DFT results

Crystal; Space group; System; Theory; Remark; Result
N₅Zr₆; C2/m, no. 12; (110)-oriented surface, 4.6 Å film; DFT-HSE06; -; electronic density of states near the Fermi level (within about 0.2 eV) 0.504 states/eV per atom
CoCuTi₆; I4/mmm, no. 139; (100)-oriented surface, 8.4 Å film; DFT (LDA); -; electronic density of states near the Fermi level (within about 0.2 eV) 1.317 states/eV per atom
ordered Hf₂Sn₀.₅Ge₀.₅; P4/mcc, no. 124; (101)-oriented surface, 8.4 Å film; optPBE-vdW; -; electronic density of states near the Fermi level (within about 0.2 eV) 0.760 states/eV per atom
AuCrTe₂; R3̄m, no. 166; (112̄0)-oriented surface, 5.9 Å film; AM05; -; "electronic density of states near the Fermi level (within about 0.2 eV) 0.345 states/eV per atom; spin polarization near the Fermi level 82.15 %; largest single-site spin moment (m_max) 3.505 Bohr magnetons"
AuCuPd₂Sn₄; P3̄m1, no. 164; (112̄0)-oriented surface, 10.3 Å film; DFT-PBEsol; -; electronic density of states near the Fermi level (within about 0.2 eV) 0.477 states/eV per atom
Sc2ZrZn; P4/mmm; -; HISS; -; electronic density of states near the Fermi level (within about 0.2 eV) 0.682 states/eV per atom
In₂Te; -; thin film exposing the (100) face, about 9 Å thick; DFT-r2SCAN; -; electronic density of states near the Fermi level (within about 0.2 eV) 0.300 states/eV per atom
H₅La₂; I4₁/amd, no. 141; (110)-oriented surface, 9.7 Å film; DFT-r2SCAN; -; electronic density of states near the Fermi level (within about 0.2 eV) 0.215 states/eV per atom
Cu₂MnPt; I4/mmm, no. 139; -; DFT-HSE06; -; "electronic density of states near the Fermi level (within about 0.2 eV) 0.264 states/eV per atom; spin polarization near the Fermi level -24.86 %; largest single-site spin moment (m_max) 4.319 Bohr magnetons"
CaPt2GaSn; P4/nmm; (101) surface, 7.9 Å film; DFT-HSE06; -; electronic density of states near the Fermi level (within about 0.2 eV) 0.387 states/eV per atom
C₄TaV₅; -; thin film exposing the (100) face, about 12 Å thick (on the ordered crystal's own axes), with Nb for the outermost V; DFT-r2SCAN; -; electronic density of states near the Fermi level (within about 0.2 eV) 0.551 states/eV per atom
Hf₂N₃V; P3̄m1, no. 164; (101̄0)-oriented surface, 10.8 Å film; DFT-HSE06; doubtful; electronic density of states near the Fermi level (within about 0.2 eV) 0.260 states/eV per atom
N₄Nb₂TaV; P6̄m2, no. 187; (112̄0)-oriented surface, 5.8 Å film; DFT-PBEsol; doubtful; electronic density of states near the Fermi level (within about 0.2 eV) 0.557 states/eV per atom
MoPdV₂; P4/mmm, no. 123; (110)-oriented surface, 10.8 Å film; DFT-HSE06; -; electronic density of states near the Fermi level (within about 0.2 eV) 0.642 states/eV per atom
NbSnY; P4/nmm, no. 129; (100)-oriented surface, 4.2 Å film; r²SCAN+rVV10; doubtful; electronic density of states near the Fermi level (within about 0.2 eV) 1.288 states/eV per atom
AgCu₅; P4/mmm, no. 123; (110)-oriented surface, 7.5 Å film; DFT-PBEsol; doubtful; electronic density of states near the Fermi level (within about 0.2 eV) 0.368 states/eV per atom